Simulation summary

* bixbyite In₂O₃ (Ia-3), Al-for-In substitution paired with a Mg-for-In substitution (Al(In)–Mg(In)), charge 0, spin 1/2, on the In site with 6 O at a mean 2.18 Å and the In site with 6 O at a mean 2.19 Å, about C1 symmetry, nucleus: Al with 6 O at 1.92 to 2.02 Å, part of the defect, 1.97 Å from the atom with the most spin: r2SCAN on HSE06 geometries (remark: a lower, rearranged state exists) e²qQ/h of ²⁷Al 4.32 MHz, Voronoi spin population of the atom -0.009 electrons
* monoclinic ordered Sc₀.₁₂₅Al₀.₈₇₅N (Cm), Re-for-Al substitution (Re(Al)), ordered alloy, Wyckoff position 2a, coordinated by 4 N at an average distance of 1.91 Å: HSE06 (remark: spin-orbit coupling matters here, and is left out; less sure for a partly filled d or f shell; a charge may not be stable; the carriers may be the host's own; the host's gap may be too narrow) charge-state transition level (4+/3+) referenced to the VBM 0.21 eV, charge-state transition level (4+/3+) under the CBM 5.13 eV